Compound, System, Functional, Remark, "Core-level C 1s binding energy (from the vacuum level of the adsorbate-free surface, calibrated to one measured line) [eV]"
low-cristobalite SiO2(101) with surface fluorine at an areal density of 4.9 nm⁻², "C atom (bonded to 3 H and Si; one of 3 alike) of intact adsorbed SiMe3(NMe2), 0.61 nm⁻² coverage", r2SCAN ΔSCF on r2SCAN+rVV10 geometries, "its lab check passed, but had no case like this", 290.44